Simulation summary

[hybrid DFT (HSE06)] Ca3Al3Ge2NbO14 (P321) (remark: doubtful): electron effective mass = 2.32 electron masses
[BEEF-vdW] MoBiN3 (Ama2): electron effective mass = 0.46 electron masses
[vdW-DF-cx] CH3Cl3Sn (Pnma), at 1 GPa: electron effective mass = 0.79 electron masses
[r²SCAN+rVV10] C30H12O4 (P-1), 2 GPa (remark: doubtful): electron effective mass = 2.32 electron masses
[PBEsol+D3(BJ)] ordered AlAs0.8P0.2 (I-4) (remark: doubtful): electron effective mass = 0.36 electron masses
[DFT-PBEsol] Al3Ga3Sb2PAs3 (Cm), -1.5% [100] uniaxial strain: electron effective mass = 0.23 electron masses
[rev-vdW-DF2] InSeBr (P21/m): electron effective mass = 0.17 electron masses
[DFT (r2SCAN)] C4H10NO5Re (Pca21), 2 GPa (remark: doubtful): electron effective mass = 6.91 electron masses
[vdW-DF-cx] RhSrBaH5 (Imm2), +1.2% [100] uniaxial strain: electron effective mass = 0.67 electron masses
[DFT-PBEsol] CoScNa2O4 (P2/m): electron effective mass = 1.23 electron masses
[MS0] Nb2FeS6 (Cm), +1.6% axial strain along [010] at fixed cross-section (remark: doubtful): electron effective mass = 0.53 electron masses
[rev-vdW-DF2] SO2 (Aea2), 0.5 GPa: electron effective mass = 2.32 electron masses
[HLE17] fcc Ar (remark: doubtful: the result may owe much to the strain of another method's geometry): electron effective mass = 0.68 electron masses; vs observed: electron mass = 0.45 m_e (solid, from Wannier series of CH3I impurity, impurity exciton spectra)
[r²SCAN+D3(BJ)] cinnabar-type HgSe: electron effective mass = 0.60 electron masses; vs observed: HgSe (F-43m): electron mass = 0.03 m_e (density-of-states)
[hybrid DFT (HSE06)] wurtzite CdSe, +2.4% axial strain along [1-100] at fixed cross-section: electron effective mass = 0.11 electron masses; vs observed: unstrained CdSe (wurtzite, P63mc): electron mass = 0.13 m_e (300 K)
[DFT (LDA)] ordered In0.5Al0.5P0.25Sb0.75 (P-4m2) (remark: doubtful: the gap is so narrow that the bands may be inverted): electron effective mass = 0.03 electron masses
[DFT-PBEsol] NbNaO3 (Pm-3m) (remark: doubtful): electron effective mass = 0.39 electron masses
[EV93] ordered In0.5Ga0.5Al2BiSb2 (Cm): electron effective mass = 0.03 electron masses
[DFT-PBEsol] CdAg2SiS3Te (Cm): electron effective mass = 0.14 electron masses
[r²SCAN+D3(BJ)] C4H4FN3O (P21/c), 2 GPa: electron effective mass = 2.93 electron masses
[DFT (r2SCAN)] Bi3SbS3 (P21/m), -1% biaxial strain in the (100) plane: electron effective mass = 0.43 electron masses
[hybrid DFT (HSE06)] CuFeBr2I2 (P1) (remark: doubtful): electron effective mass = 7.08 electron masses
[DFT (r2SCAN)] ZrCs2ClBr5 (I4mm) (remark: doubtful): electron effective mass = 1.75 electron masses
[WC] La2YIn3S6 (C2/m): electron effective mass = 0.74 electron masses